crystal  symmetry  system  theory  remark  result
Cu2Co2Al7  C2/m, monoclinic  -  MS-PBEl  -  density of states N(E) averaged over approximately EF ± 0.4 eV 0.344 states/eV per atom
SrLa2SnO6  P21/c, monoclinic  Nb atom occupying a Sn lattice site, 1 out of 4  MACE-MPA-0 (machine-learned potential)  -  substitution energy -3.4 eV
Sr2IrN2  I4/mmm, tetragonal  -  HSEsol  -  density of states N(E) averaged over approximately EF ± 0.2 eV 0.562 states/eV per atom
Mn4C  Pm-3m  -  r²SCAN+rVV10  -  density of states N(E) averaged over approximately EF ± 0.4 eV 0.737 states/eV per atom; spin polarization P close to the Fermi level -29.22 %; max. atomic spin moment ms 3.999 Bohr magnetons
Mg6Pt5Ag  P2/m, monoclinic  -  PET-OMAD-S (machine-learned potential)  -  lowest optical phonon frequency at Γ (imaginary shown as negative) 53.50 cm^-1
HfZr2Pd  P4/mmm  neutral Hf interstitial, 32-atom cell  r²SCAN  -  largest displacement magnitude among host-lattice atoms 1.283 Å
Ti2Ir3Sn2 (11-20) surface  R3m, rhombohedral  4.4 Å slab  optB88-vdW  doubtful: it includes the strain energy of another functional's geometry  γ_surf 1.4 J/m²
Y3In3Se2S4  P1  -  GGA-PBEsol  -  cell volume per atom 26 Å³/atom